Co5FeW3Ti3CaNa2As9 (Cm, #8); DFT-r2SCAN; total magnetic moment per atom: 0.00 μB/atom
Pt3Sc2Si2 (Pbam, #55); isotropic Eliashberg theory in r2SCAN; superconducting critical temperature Tc from the isotropic Eliashberg equations: 0.0 K
(110) cubic boron phosphide surface; r2SCAN+rVV10; surface energy σ: 2.32 J m⁻²
TaZr3LiN6 (Fdd2, #43); Meep, on r2SCAN with the gap of HSE06; wire-grid extinction ratio (ER) at λ = 248 nm: 28.7 dB; wire-grid transmittance T at λ = 248 nm: 47 %
NbGaZn2N4 (I-42m, #121), temperature: 300; Boltzmann equation in PET-MAD, on a structure that the potential relaxed and DFT didn't; MLIP-BTE fraction of phonon thermal conductivity arising from intermode tunneling at room temperature: 0.42 %; fraction of the scattering of heat-carrying phonons arising from four-phonon (4ph) processes at room temperature in a Boltzmann transport calculation with a machine learning interatomic potential (MLIP): 5.2 %; mean free path above which phonons carry half of the heat at room temperature (Boltzmann transport, machine-learned potential): 175.2 nm; 300 K lattice thermal conductivity (LTC) along a from the Peierls–Boltzmann equation using a machine-learned potential: 65.13 W/m-K; MLIP-based phonon thermal conductivity in the b direction at room temperature from Boltzmann transport theory: 65.13 W/m-K; c-axis lattice thermal conductivity at room temperature from the Boltzmann transport equation with a machine-learned potential: 54.90 W/m-K
VRe (Pm-3m); DFT-r2SCAN; D_calc: 14.29 g/cm³; energy relative to the most stable decomposition products: -61 meV/atom; atomization energy per atom: 6.46 eV per atom; N(EF): 0.43 per eV per atom
RhPt (R-3m); DFT-r2SCAN; ΔHf: 0.00 eV per atom
Zr3O4 (Amm2, #38); DFT-PBEsol; compression modulus: 216 GPa